HSE06 gives a Si2CSn(100) slab [Fmm2, No. 42] (film thickness 9.2 Å) (remark: doubtful: it includes the strain energy of another functional's geometry) a γ_surf of 1.06 J m-2. MACE-MPA-0 (machine-learned potential) gives a PtAl4Si(10-10) slab [R-3m, No. 166] (film thickness 3.7 Å) a γ_surf of 1.24 J m-2. HSE06 gives the (001) surface of Ti3Ge [Cmcm] (9.1 Å film) (remark: doubtful: it includes the strain energy of another functional's geometry) a γ_surf of 2.16 J m-2. LDA gives a Cr2ZnC(11-20) slab [R-3m, No. 166] (film thickness 8.4 Å) (remark: doubtful: it includes the strain energy of another functional's geometry) a γ_surf of 3.44 J m-2. PBEsol gives a ScSbTe(100) slab [I4/mmm, No. 139] (film thickness 4.1 Å) a γ_surf of 0.44 J m-2. PET-MAD-S 1.6 (machine-learned potential) gives a Hf5NbRu6(001) slab [Immm, No. 71] (film thickness 20.3 Å) a γ_surf of 2.36 J m-2. r2SCAN+SOC gives a CaScZnGa(110) slab [F-43m, No. 216] (film thickness 9.7 Å) (remark: doubtful: it includes the strain energy of another functional's geometry) a γ_surf of 0.96 J m-2. r²SCAN predicts that the (101) surface of Ti2Ge [I4/mcm] (11.7 Å film) has a γ_surf of 1.95 J m-2.